DFT results

single Rh adatom on free-standing monolayer h-BN with an H-terminated six-atom ring vacancy (6 rim atoms, one H each), TS for passing through the sheet by r2SCAN+rVV10 => shortest rhodium–hydrogen distance 2.14 Å